First-principles data

Within r2SCAN+rVV10, the band of the O-H stretch of OH bonded to Ga and W (one mode per cell) at the reacting site after the step O-WF5* + H2O → O-WF4(OH)* + HF (earlier: WF6 binds at O-H and loses F as HF) on OH-terminated amorphous InGaZnO₄ (6.9 OH nm⁻²) (cell covering 1.2 square nanometres) (remark: such values missed their lab check in r2SCAN+rVV10; one small patch, and a learned potential made the glass; the product may have lower forms) is found to have a harmonic wavenumber of 3797 cm^-1, an anharmonic wavenumber ν̃_anh (Morse approximation) of 3612 cm^-1 and a ν̃_harm with H replaced by ²H of 2765 cm^-1.
the gas-phase proton-transfer reaction Hf(CH₃O)(OH)₃ + H₂O → Hf(OH)₄ + CH₃OH was studied in transition-state theory with Eckart tunneling on PBE0-D3(BJ)//ωB97X-D3(BJ) (remark: the same calculation in ωB97M-V missed its lab check on rates; overstated, as the saddle lies below the reactants), where its log₁₀ of the rate coefficient in cm³ molecule⁻¹ s⁻¹ at 100 °C in the high-pressure limit equals -13.2, its log₁₀ of the rate coefficient in cm³ molecule⁻¹ s⁻¹ at 200 °C in the high-pressure limit equals -13.5, its log₁₀ of the rate coefficient in cm³ molecule⁻¹ s⁻¹ at 300 °C in the high-pressure limit equals -13.5 and its log₁₀ of the rate coefficient in cm³ molecule⁻¹ s⁻¹ at 400 °C in the high-pressure limit equals -13.6.
Within PBE0-D3(BJ) on r2SCAN+rVV10 geometries, the reaction Si-O + H2 → Si-H + H-O of one molecule with one Si-O bond in amorphous Hf2Si2O5N2 (at one 1.63 Å bond picked for a low product, with the attacked Si bonded to 1 O and 3 N, and the leaving O to 1 Si and 2 Hf at angles of 123° and 126° to the bond) (remark: not checked against measurements; a learned potential made the glass; the search is unsure in glasses with a metal) is found to have an initial-state energy (molecule next to the bond) referenced to the free gas and the bare glass of -0.25 eV.
A substitutional Sn impurity at the Ti site (Sn_Ti) in tetragonal Ti₂CN [I4₁/amd, tetragonal] (ordered alloy) was studied in RPBE on r2SCAN geometries (remark: not checked against measurements), where its solution energy of Sn relative to bulk Sn and bulk Ti equals 6.27 eV.
A substitutional Sb impurity at the Zn site (Sb_Zn) in ZnO (total magnetization (μB): 0 for q = +3, 1 for q = +2, metastable minimum for q = +3) was studied in r2SCAN meta-GGA (remark: one charge is never the lowest (negative U); from an extrapolated curve; such values missed their lab check), where its structural relaxation energy of the q = +2 state from the atomic positions of the q = +3 state equals 0.65 eV and its dimensionless Huang–Rhys coupling constant S for the defect relaxing in charge state +2 from its charge +3 geometry equals 14.
A Ga atom (bonded to 5 O at 1.84 to 2.07 Å) in gallium zinc oxide (amorphous, 1 Ga per 1 Zn) (pristine structure from quench run 3) was studied in r2SCAN meta-GGA (remark: such values missed their lab check; a learned potential made the glass), where its NQCC C_Q for Ga-71 equals 16.6 MHz and its quadrupolar asymmetry parameter ηQ equals 0.43.
Within B3LYP-D4/C-PCM, the first transition state in the aqueous cleavage of the Si-O bond of Si(CH3)(OH)2-OSi(OH)3 (a cluster model of a low-k organosilicate) by HF with H3PO4 (3 further explicit waters, etchant at 1 mol/L, its parts already together, associative path; at this point: Si-F forms and H transfer) is found to have a Si–O distance to the leaving group of 1.694 Å, a magnitude of the unstable-mode frequency of 180 cm^-1, an incipient Si–F bond length of 2.134 Å and a ∠(incoming group···central atom–leaving group) of 172 °.
Within r2SCAN-D4//ωB97X-D3(BJ), the gas-phase dissociative ionization e⁻ + HfCp(NMe2)2 → HfCp(NMe2) + NMe2⁺ (rearranged) + 2 e⁻ (remark: not checked against measurements) is found to have a thermodynamic threshold (T = 0 K) of 9.90 eV.
A substitutional Hf impurity at the Y site paired with a substitutional Hf impurity at the Y site (Hf_Y–Hf_Y) in C-type Y₂O₃ (charge -1, spin 1/2, on the Y site with 6 O at a mean 2.28 Å and the Y site with 6 O at a mean 2.28 Å, about C1 symmetry, nucleus: Y with 6 O at 2.22 to 2.40 Å, 3.8 Å from the atom with the most spin) was studied in PBEsol on HSE06 geometries, where its integrated spin magnetization in the atom's Voronoi volume equals 0.137 electrons.
Within r2SCAN meta-GGA, decohesion at a (111) layer of ruthenium atoms substituting for copper in cubic Cu [Fm-3m, cubic] (Γ_Ru = 6.03 nm⁻² (1 per 3 primitive 2D cells), cell charge q = 0, cleaved between atomic planes spaced by 2.06 Å) is found to have an unrelaxed W_sep at large separation of 3.298 J m-2.
A Zn atom (bonded to 4 O; 3.07 Å from the defect) at an O vacancy holding one H (charge -1; as H on metal; the missing O was bonded to 1 In and 3 Zn; nearest metals Zn at 1.5 Å, Zn at 1.9 Å, In at 2.2 Å, Zn at 2.7 Å and Zn at 2.9 Å) in amorphous In-Zn oxide (In:Zn = 1:3) was studied in LAK on r2SCAN geometries (remark: such values missed their lab check; a learned potential made the glass; it may ionize in a larger cell; metals trap two of the electrons, and in HSE06 such forms are almost never as stable as charge +1), where its ⁶⁷Zn NQCC (C_Q) equals 16.9 MHz.
An O atom (bonded to 1 In, 1 Ga and 1 Zn; 3.08 Å from the defect) at an O vacancy (charge +2; the missing O was bonded to 2 In and 1 Ga; nearest metals In at 2.2 Å, Ga at 2.8 Å, In at 3.0 Å, Zn at 3.2 Å and Ga at 3.3 Å) in amorphous In-Ga-Zn-O (In:Ga:Zn = 1:3:2) was studied in HSE06 on r2SCAN geometries (remark: such values missed their lab check; a learned potential made the glass), where its ¹⁷O C_Q equals 3.28 MHz.
The recoil ejection of HfF4 from the surface of fluorinated m-HfO₂(001) with a bridging-F coverage of 7.6 nm⁻², subsequently modified by exchanging O for 2 F at 0.9 nm⁻² (whole-group outward normal kick of HfF₄ (shared ligands counted), surface bonds 3 Hf-O + 3 F-Hf, Hf depth 1.70 Å below the highest atom, 1.06 nm² cell at 0 K) was studied in r2SCAN meta-GGA, where its mean Bader charge on the bonded O neighbors before the kick equals -1.32 e.
a-In-Ga-Zn-O (In:Ga:Zn = 1:2:1) containing an O_i defect (at a site where it rests at charge 0 as a peroxide ion, with O bonded to Ga at 1.93 Å, Zn at 1.99 Å, and O bonded to Ga at 1.84 Å) was studied in r2SCAN meta-GGA (remark: a learned potential made the glass; not checked against measurements, and a related check on crystals missed; one site in one model), where its (0/2-) thermodynamic transition level above the valence band edge equals 0.70 eV.
A Ru interstitial (Ruᵢ) in C-type La₂O₃ (μi = μi(pure element) for every species) was studied in rev-vdW-DF2 with HSE06 band edges (remark: a lower state may be missing; not checked against measurements), where its midgap formation energy equals 2.78 eV and its stable charge state q at midgap EF equals 2 e.
Within r2SCAN meta-GGA, a substitutional Ti impurity at the Al site (Ti_Al) in AlN (total spin moment of 0 μB in the +1 charge state and 1 μB in the 0 charge state) (remark: from an extrapolated curve; such barriers missed their lab check, and real ones can be far lower) is found to have a classical electron capture barrier at charge +1 from the configuration coordinate diagram of 0.28 eV.
Within r2SCAN meta-GGA, an Re atom occupying an W site in amorphous W₂C (site-averaged) (remark: not checked against measurements; a learned potential made the glass) is found to have a substitution energy with bulk Re and bulk W as reference states of 0.24 eV.
the reaction in which aqueous H₂O₂ retains its O–O bond while splitting the Zr–N bond of a ZrF₃-NHZr(OH)₃ cluster mimicking an oxidized zirconium nitride surface (3 additional explicit water molecules, 1 M etchant, pathway in which the metal first binds the incoming group) was studied in ωB97M-V/C-PCM//B3LYP-D4 (remark: this method missed its lab check; the metal has fewer neighbors than in many solids, so may react far more easily than its film; the metal may hold too few waters; ωB97M-V's barriers on metals are below measured ones; forms with a further bridge, which can be much lower, were left out), where its Gibbs free energy barrier at 25 °C (largest rise from the reactants or any preceding minimum) equals 75.5 kJ/mol and its decadic logarithm of the Eyring–Polanyi rate per bond in s⁻¹ at 25 °C with etchant at 1 mol dm⁻³ equals -0.4.
Within rev-vdW-DF2, Al(N(CH3)2)(dmap) adsorbed on Al/Cu-terminated θ-CuAl2(101) (dmap: 1-dimethylamino-2-propoxide) is found to have a net QTAIM charge on the adsorbate of 0.18 e, a change in work function due to adsorption of one adsorbate per 1.88 nm² of -1.52 eV and an upper end of the adsorbate's harmonic vibrational spectrum of 3052 cm^-1.
Within LAK ΔSCF on r2SCAN geometries, a Ga atom (neighbours O at 1.88, 1.89, 1.91 and 2.34 Å; H at 1.58 Å; nearest metal Zn at 2.75 Å; 1.58 Å from the defect) at interstitial H (charge -1; as H on metal; nearest metals Ga at 1.6 Å, Zn at 1.9 Å, Ga at 3.0 Å, Ga at 3.3 Å and Ga at 3.6 Å) in amorphous Ga-Zn oxide (Ga:Zn = 2:1) (remark: not checked against measurements; a learned potential made the glass; usually not the lowest form at this charge; includes a lasting rearrangement of the glass; without the cell's charged background, about 0.2 eV higher per unit of positive charge) is found to have a Ga 2p core-level binding energy shift relative to the Ga average in the defect-free film of 0.04 eV.
Within LAK on r2SCAN geometries, an O atom (bonded to 4 Zn; 3.56 Å from the defect) at interstitial H (charge -1; as a hydroxyl; nearest metals Zn at 2.4 Å, Zn at 2.4 Å, Ga at 2.5 Å, Zn at 2.9 Å and Zn at 3.1 Å) in gallium zinc oxide (amorphous, 1 Ga per 2 Zn) (remark: such values missed their lab check; a learned potential made the glass; metals trap two of the electrons, and in HSE06 such forms are almost never as stable as charge +1; includes a lasting rearrangement of the glass) is found to have a ¹⁷O C_Q of 2.35 MHz.
Within LAK on r2SCAN geometries, a Zn atom (bonded to 3 O and 1 H; to 4 O without the defect; 1.67 Å from the defect) at interstitial H (charge -1; as H on metal; nearest metals Zn at 1.6 Å, Zn at 1.7 Å, Zn at 2.9 Å, Zn at 3.2 Å and Zn at 3.2 Å) in indium zinc oxide (amorphous, 1 In per 5 Zn) (remark: such values missed their lab check; a learned potential made the glass; usually not the lowest form at this charge; includes a lasting rearrangement of the glass) is found to have a ⁶⁷Zn NQCC (C_Q) of -15.1 MHz.
The reaction Si-O + HBr → Si-Br + H-O of one molecule with one Si-O bond in amorphous SiOCN containing 11 atomic percent hydrogen (modeled as Si₄₀O₄₀N₁₈C₁₀H₁₄) (attack at the Si of one SiO2C2 unit, 1.64 Å bond taken as typical, leaving O shared by 2 Si with a bridging angle of 120°) was studied in rev-vdW-DF2 on r2SCAN+rVV10 geometries (remark: barely checked against measurements; the glass is a bond-switching model; probably about 0.2 eV too low, to judge by coupled cluster on molecules; a higher saddle may lie on the way), where its transition state energy ETS (referenced to the free gas and pristine glass) equals 1.98 eV and its ΔE‡ relative to the molecule's lowest minimum beside the bond equals 0.97 eV.
Within r2SCAN molecular dynamics, a recoiling C atom in SiC [P63mc] (4H polytype, on one of the polytype's inequivalent sites, bonded to 4 Si, 192-atom cell at 0 K, kicked about 3° off the line of one of its bonds, away from that neighbour, 68° from pointing at a bonded neighbour, 112° from the c axis, on a line that passes 1.6 Å from the Si atom 3.2 Å ahead, one trajectory after a recoil of 22.6 eV) is found to have a kinetic energy of the primary knock-on atom at 270.06 fs of 0.08 eV.